DFT results

We ran GGA-PBE on tetragonal NaLiCl₂ [P4/mmm] (remark: doubtful) and found that its lowest optical phonon frequency at Γ (imaginary shown as negative) is -96.05 cm⁻¹.
We ran PET-OMat-S+D3(BJ) (machine-learned potential) on trigonal In₅ScN₆ [P31m] and found that its formation energy per atom is -0.33 eV/atom.
We ran GGA-PBE on cubic Si₅C₃ [P4̄3m] (biaxially strained by -1.5% in the (001) plane) and found that its strain energy Es is 5.869 meV per atom and its mean biaxial stress (tension positive) is -4.740 GPa.
Experiment gives NiS (phase not stated) a Debye temperature of 287 K (calorimetric, from heat capacity near 40 K, apparently counted per formula unit rather than per atom). We ran PET-OMat-S (machine-learned potential) on cubic nickel monosulfide [Fm3̄m] and found that its polycrystalline longitudinal elastic wave velocity vl is 5.529 km s⁻¹, its transverse wave speed cT in a polycrystalline solid is 2.693 km s⁻¹ and its Debye temperature derived from elastic moduli is 381.2 K.
We ran GGA-PBE on monoclinic Hf₆CN₅ [C2/m] (uniaxial strain ∥ [100]: -1.6%) and found that its volume is 11.7 Å3/atom.
We ran RPBE on tetragonal Sc₂Se₂Te [I4̄m2] and found that its formation energy per atom is -1.29 eV/atom.
We ran HSE06@PBE on KLaZr2O6 [Amm2] and found that its calculated direct band gap is 5.462 eV.
When orthorhombic MnFe₂ [Fmmm] is calculated with GGA-PBEsol, the net magnetic moment μ is 1.72 μB per atom.
When monoclinic ScGaSi₂O₇ [C2] (at a pressure of 15 GPa) is calculated with GW (G₀W₀@PBE), the calculated band gap is 7.28 eV.
When trigonal B₃PAsSb [P3m1] is calculated with PET-OMAD-S (machine-learned potential) (remark: without LO-TO splitting), the highest optical phonon frequency at Γ is 767 cm⁻¹.
When trigonal HfSSe [P3̄m1] (ordered P3̄m1 structure with 38% unlike-atom pairs) is calculated with MACE-MPA-0+D3(BJ) (machine-learned potential), the volume is 22.7 Å3/atom.
When Ge4SSe2Te [Pm] is calculated with rev-vdW-DF2, the calculated band gap is 0.52 eV.